1. SrMg$_6$Al$_6$Ti$_2$O$_{20}$ in R$\bar{3}$, #148: r²SCAN+U enthalpy of formation -3.22 eV/atom
2. HfTi$_2$C$_2$ in R$\bar{3}$m, #166: r2SCAN enthalpy of formation -0.84 eV/atom
3. K$_2$(NO$_2$)(NO$_3$) in P1, #1: r2SCAN enthalpy of formation -1.01 eV/atom
4. iron sesquioxide in C2/c, #15: r²SCAN+U enthalpy of formation -1.66 eV/atom; vs experiment: Fe2O3 (hematite, R-3c): formation enthalpy -824.4 kJ/mol, or -1.709 eV/atom (298 K)